Calculated properties

compound & system & theory & C 2p share of the extra electron's orbital in the relaxed anion [%] & O 2p share of the extra electron's orbital in the relaxed anion [%] & F 2p share of the extra electron's orbital in the relaxed anion [%] & share of the extra electron's orbital in the relaxed anion that lies outside the free atoms' occupied shells [%] & root-mean-square radius of the extra electron's orbital in the relaxed anion [Å] \\
\hline
gaseous SnCl3(hfac) & name: trichloro(hexafluoroacetylacetonato)tin & ωB97M-V//ωB97X-D3(BJ) & 65 & 25 & 4 & 4 & 1.9 \\